Simulation summary

Mg6RhAu5 (Cmmm, orthorhombic); r2SCAN meta-GGA; reflectivity for light of wavelength 450 nm 75 %; reflectivity for light of wavelength 550 nm 76 %; reflectivity for light of wavelength 633 nm 75 %; reflectivity for light of wavelength 650 nm 76 %
BaGaAl (Cm, monoclinic); r2SCAN meta-GGA; reflectivity for light of wavelength 450 nm 53 %; reflectivity for light of wavelength 550 nm 47 %; reflectivity for light of wavelength 633 nm 46 %; reflectivity for light of wavelength 650 nm 46 %
SrCo4Ge6 (I-42m, tetragonal); r2SCAN meta-GGA; reflectivity for light of wavelength 450 nm 50 %; reflectivity for light of wavelength 550 nm 55 %; reflectivity for light of wavelength 633 nm 53 %; reflectivity for light of wavelength 650 nm 53 %
LaPd2PtSi (I4mm, tetragonal); r2SCAN meta-GGA; reflectivity for light of wavelength 450 nm 47 %; reflectivity for light of wavelength 550 nm 51 %; reflectivity for light of wavelength 633 nm 51 %; reflectivity for light of wavelength 650 nm 50 %
BaMg2Ag (R3m); r2SCAN meta-GGA; reflectivity for light of wavelength 450 nm 47 %; reflectivity for light of wavelength 550 nm 48 %; reflectivity for light of wavelength 633 nm 70 %; reflectivity for light of wavelength 650 nm 71 %
Ca2Ru2As2N (C2/m, monoclinic); r2SCAN meta-GGA; reflectivity for light of wavelength 450 nm 40 %; reflectivity for light of wavelength 550 nm 48 %; reflectivity for light of wavelength 633 nm 48 %; reflectivity for light of wavelength 650 nm 49 %
V5Fe4Co (P4/mmm, tetragonal); r2SCAN meta-GGA; reflectivity for light of wavelength 450 nm 53 %; reflectivity for light of wavelength 550 nm 51 %; reflectivity for light of wavelength 633 nm 50 %; reflectivity for light of wavelength 650 nm 50 %
Ca3La3Ni4 (Amm2, orthorhombic); r2SCAN meta-GGA; reflectivity for light of wavelength 450 nm 54 %; reflectivity for light of wavelength 550 nm 58 %; reflectivity for light of wavelength 633 nm 58 %; reflectivity for light of wavelength 650 nm 58 %
TiRhPtZn (F-43m, cubic); r2SCAN meta-GGA; reflectivity for light of wavelength 450 nm 51 %; reflectivity for light of wavelength 550 nm 42 %; reflectivity for light of wavelength 633 nm 48 %; reflectivity for light of wavelength 650 nm 48 %
Ta2NbGa (P4/mmm, tetragonal); r2SCAN meta-GGA; reflectivity for light of wavelength 450 nm 58 %; reflectivity for light of wavelength 550 nm 57 %; reflectivity for light of wavelength 633 nm 56 %; reflectivity for light of wavelength 650 nm 57 %
Sr2RhBiN (P4/mmm); r2SCAN+rVV10; reflectivity for light of wavelength 450 nm 46 %; reflectivity for light of wavelength 550 nm 47 %; reflectivity for light of wavelength 633 nm 47 %; reflectivity for light of wavelength 650 nm 46 %
LaAgAuIn (F-43m, cubic); r2SCAN meta-GGA; reflectivity for light of wavelength 450 nm 31 %; reflectivity for light of wavelength 550 nm 62 %; reflectivity for light of wavelength 633 nm 68 %; reflectivity for light of wavelength 650 nm 70 %
Mn5SiC (Cmcm); r2SCAN meta-GGA; reflectivity for light of wavelength 450 nm 49 %; reflectivity for light of wavelength 550 nm 51 %; reflectivity for light of wavelength 633 nm 53 %; reflectivity for light of wavelength 650 nm 52 %
AuSe (C2/c); r2SCAN meta-GGA; reflectivity for light of wavelength 450 nm 42 %; reflectivity for light of wavelength 550 nm 46 %; reflectivity for light of wavelength 633 nm 52 %; reflectivity for light of wavelength 650 nm 53 %
CuAg2Zn6 (Cmmm, orthorhombic); r2SCAN meta-GGA; reflectivity for light of wavelength 450 nm 68 %; reflectivity for light of wavelength 550 nm 67 %; reflectivity for light of wavelength 633 nm 75 %; reflectivity for light of wavelength 650 nm 76 %
Au2InGa3 (P-4m2, tetragonal); r2SCAN meta-GGA; reflectivity for light of wavelength 450 nm 76 %; reflectivity for light of wavelength 550 nm 68 %; reflectivity for light of wavelength 633 nm 63 %; reflectivity for light of wavelength 650 nm 62 %
Ti2Mo2Rh (I4/mmm, tetragonal); r2SCAN meta-GGA; reflectivity for light of wavelength 450 nm 58 %; reflectivity for light of wavelength 550 nm 61 %; reflectivity for light of wavelength 633 nm 61 %; reflectivity for light of wavelength 650 nm 61 %
Mg6PtAu2 (Immm, orthorhombic); r2SCAN meta-GGA; reflectivity for light of wavelength 450 nm 79 %; reflectivity for light of wavelength 550 nm 75 %; reflectivity for light of wavelength 633 nm 80 %; reflectivity for light of wavelength 650 nm 80 %
LaRu2Zn2C (P4/mmm, tetragonal); r2SCAN meta-GGA; reflectivity for light of wavelength 450 nm 47 %; reflectivity for light of wavelength 550 nm 49 %; reflectivity for light of wavelength 633 nm 50 %; reflectivity for light of wavelength 650 nm 51 %
MgGa2Al3 (C2/m); r2SCAN meta-GGA; reflectivity for light of wavelength 450 nm 88 %; reflectivity for light of wavelength 550 nm 88 %; reflectivity for light of wavelength 633 nm 88 %; reflectivity for light of wavelength 650 nm 88 %
Ba2Pd4AgGe3 (P-4m2, tetragonal); r2SCAN meta-GGA; reflectivity for light of wavelength 450 nm 36 %; reflectivity for light of wavelength 550 nm 51 %; reflectivity for light of wavelength 633 nm 60 %; reflectivity for light of wavelength 650 nm 60 %
Nb2V3Cr (R-3m, rhombohedral); r2SCAN meta-GGA; reflectivity for light of wavelength 450 nm 62 %; reflectivity for light of wavelength 550 nm 64 %; reflectivity for light of wavelength 633 nm 63 %; reflectivity for light of wavelength 650 nm 64 %
Hf3CuAl3Si2 (P-62m); r2SCAN meta-GGA; reflectivity for light of wavelength 450 nm 51 %; reflectivity for light of wavelength 550 nm 52 %; reflectivity for light of wavelength 633 nm 54 %; reflectivity for light of wavelength 650 nm 54 %
La3Rh7Sn2 (R-3m); r2SCAN meta-GGA; reflectivity for light of wavelength 450 nm 52 %; reflectivity for light of wavelength 550 nm 59 %; reflectivity for light of wavelength 633 nm 61 %; reflectivity for light of wavelength 650 nm 62 %